According to r2SCAN+rVV10, a Mo atom (in F5Mo; bonded to 5 F, and to N of the surface) of the adsorbed product of the step N-H* + MoF6 → N-MoF5* + HF on β-Si3N4(0001) with 6.0 NH2 and 6.0 NH per nm² (coverage 0.67 per nm²) (remark: the product may have lower forms) has a d_min(Mo–F) of 1.88 angstrom, a max. Mo-F bond distance of 1.91 angstrom, a Mo–N(surf) bond length of 1.77 angstrom and a perpendicular height above the outermost heavy atom of the adsorbate-free substrate of 1.7 angstrom.
According to LAK on r2SCAN geometries, an O vacancy (charge +1; the missing O was bonded to 3 Ga; nearest metals Ga at 1.7 Å, Ga at 1.9 Å, Ga at 2.2 Å, Ga at 3.4 Å and Ga at 3.5 Å) in amorphous In-Ga-Zn oxide (In:Ga:Zn = 1:3:2) (remark: not checked against measurements; a learned potential made the glass; this form is never the stable one in HSE06) has a standard deviation of the full EPR spectrum due to In, Ga and H hyperfine splittings of 61.1 mT, a standard deviation of the complete electron paramagnetic resonance line shape from hyperfine coupling to all indium, gallium and hydrogen nuclei but the single largest contributor of 13.9 mT and a spin-density participation ratio normalised to a cell of about 170 atoms of 0.045.
According to HSE06 on r2SCAN geometries, a Zn atom (neighbours O at 1.96, 2.00, 2.00 and 2.02 Å; H at 1.76 Å; nearest metal Zn at 2.88 Å; 1.76 Å from the defect) at an O vacancy holding two H (charge +1; as two H on metals; the missing O was bonded to 2 In and 2 Zn; nearest metals Zn at 1.9 Å, In at 2.1 Å, In at 2.3 Å, Zn at 3.0 Å and Zn at 3.4 Å) in indium zinc oxide (amorphous, 1 In per 2 Zn) (remark: a learned potential made the glass; the isotropic part lacks core polarization; this form is never the stable one in HSE06) has an isotropic ⁶⁷Zn hyperfine coupling constant of -37.4 MHz, a ⁶⁷Zn hyperfine principal value (smallest in magnitude) of -20.9 MHz, an intermediate-magnitude principal value of the ⁶⁷Zn hyperfine tensor of -40.6 MHz and a largest-magnitude ⁶⁷Zn A-tensor principal component of -50.6 MHz.
At the optB88-vdW//rev-vdW-DF2 level, the splitting of surface-bound OH into hydrogen and oxygen adatoms on the (111) face of rhodium already carrying 6.0 CH₃C per square nanometer (1.01 nm² cell) (remark: not checked against measurements) shows a ΔE_r (each adsorbed species calculated separately) of -0.13 eV.